DFT results

TeSe2 [C2], +1.6% uniaxial strain along [010] by r2SCAN+D3(BJ) (remark: without LO-TO splitting) -> highest-frequency Γ mode without LO–TO splitting 198 cm⁻¹
MgZn3O4 [P-43m] by r2SCAN meta-GGA (remark: without LO-TO splitting) -> highest-frequency Γ mode without LO–TO splitting 548 cm⁻¹
PdNiSn4 [P4/mmm], at 6 GPa by HSE06 hybrid DFT -> lowest zone-center optical phonon frequency (negative if imaginary) 83.22 cm⁻¹
LaHfCu2 [P4/mmm] by PET-OMat-S (machine-learned potential) -> cell volume per atom 20.2 Å³ per atom
Ti2WAl [P4/mmm] by RPA@r2SCAN -> formation energy from the elements -0.24 eV atom⁻¹
LiCu2Rh3S6 [R-3] by DFT (PBEsol) (remark: doubtful: the gap is so narrow that the bands may be inverted) -> conduction-band effective mass 0.24 m₀
Cu2ZnSnS4 [I-4] by HSE06 hybrid DFT -> calculated bandgap energy 1.31 eV
MgCdHgZnO4 [Cm] by HSE06 hybrid DFT -> calculated bandgap energy 1.14 eV